When ZnIn2GeN4 (100) (I-42m) (thickness t = 7.1 Å) is calculated with DFT-HSE06 (remark: doubtful: it includes the strain energy of another functional's geometry), the E_surf is 2.61 J/m².

When the (001) surface of CuIn2Sb2 (P21/c) (11.2 Å film) is calculated with r2SCAN+D4+SOC (remark: doubtful: it includes the strain energy of another functional's geometry), the E_surf is 0.50 J/m².

When UVC2 (100) (Pnma) (thickness t = 11.0 Å) is calculated with CHGNet 0.3.0 (machine-learned potential), the E_surf is 2.40 J/m².

When the (010) surface of VInF3 (C2/m) (8.0 Å film) is calculated with vdW-DF (remark: doubtful: it includes the strain energy of another functional's geometry), the E_surf is 0.47 J/m².

We ran DFT-HSE06 on InGa3N3As (010) (Cm) (thickness t = 3.5 Å) (remark: doubtful: it includes the strain energy of another functional's geometry) and found that its E_surf is 0.26 J/m².

When the (100) surface of Mn2Fe5Co (I4mm) (5.9 Å film) is calculated with DFT-HSE06 (remark: doubtful: it includes the strain energy of another functional's geometry), the E_surf is 1.78 J/m².

We ran DFT-PBEsol on SrCuCo2F8 (010) (Cmmm) (thickness t = 7.2 Å) and found that its E_surf is 0.28 J/m².

When PtPd6Au2 (100) (C2/m) (thickness t = 16.7 Å) is calculated with r2SCAN+SOC (remark: doubtful: it includes the strain energy of another functional's geometry), the E_surf is 1.65 J/m².

We ran DFT-HSE06 on the (001) surface of SrMg4Ag2 (P42/mnm) (9.1 Å film) (remark: doubtful: it includes the strain energy of another functional's geometry) and found that its E_surf is 0.76 J/m².

When ZrIr2Si (001) (Cmcm) (thickness t = 10.3 Å) is calculated with DFT-PBEsol, the E_surf is 3.17 J/m².

When TlTaF6 (11-20) (R-3m) (thickness t = 3.9 Å) is calculated with DFT-r2SCAN (remark: doubtful: it includes the strain energy of another functional's geometry), the E_surf is 0.11 J/m².

We ran DFT-r2SCAN on Heusler TiPd2Al (110) (Fm-3m) (thickness t = 19.7 Å) and found that its E_surf is 1.58 J/m².

When Cd2ZnSSe2 (11-20) (P3m1) (thickness t = 10.3 Å) is calculated with PET-OMat-S (machine-learned potential), the E_surf is 0.28 J/m².

We ran DFT-r2SCAN on TiCo6Si6 (10-11) (P6/mmm) (thickness t = 7.3 Å) (remark: doubtful) and found that its E_surf is 2.19 J/m².

We ran DFT (LDA) on the (101) surface of Au8Al (I4/mmm) (10.8 Å film) (remark: doubtful: it includes the strain energy of another functional's geometry) and found that its E_surf is 1.63 J/m².

We ran DFT-r2SCAN on VPd2NiGe2 (001) (P21/m) (thickness t = 21.6 Å) (remark: doubtful) and found that its E_surf is 1.46 J/m².

We ran DFT-HSE06 on Ba2PtSi (11-20) (R3m) (thickness t = 4.3 Å) (remark: doubtful: it includes the strain energy of another functional's geometry) and found that its E_surf is 0.52 J/m².

When CuBiSF2 (110) (Cmcm) (thickness t = 3.7 Å) is calculated with DFT-PBEsol, the E_surf is 0.21 J/m².

We ran HISS on LaPt2SnP (110) (P4/nmm) (thickness t = 6.7 Å) (remark: doubtful: it includes the strain energy of another functional's geometry) and found that its E_surf is 1.06 J/m².

When Fe6Ge2P (10-10) (P-62m) (thickness t = 16.4 Å) is calculated with MACE-MPA-0 (machine-learned potential), the E_surf is 1.59 J/m².

When the (110) surface of Ni8In (I4/mmm) (10.7 Å film) is calculated with DFT-r2SCAN, the E_surf is 2.60 J/m².

We ran EAM (force field) on the (010) surface of Ti5TaCo6 (Cmmm) (6.3 Å film) and found that its E_surf is 1.62 J/m².

When the (110) surface of RhCu8 (I4/mmm) (10.7 Å film) is calculated with DFT-r2SCAN, the E_surf is 1.77 J/m².

We ran DFT-r2SCAN on Fe3Ge2 (10-11) (R-3m) (thickness t = 16.7 Å) (remark: doubtful) and found that its E_surf is 1.42 J/m².